1. triclinic Hf4Ta2O13 [P-1, #2]: r2SCAN net magnetization 0.00 μB/atom
2. MgIn2Se4 [Fd-3m]: r²SCAN+rVV10 E_f -0.91 eV atom⁻¹